DFT results

The (001) surface of Au2Al (Pnma) (8.9 Å film) was studied in MS-B86bl (remark: doubtful), where its average DOS within approximately ±0.2 eV of the Fermi level equals 0.402 states/eV per atom.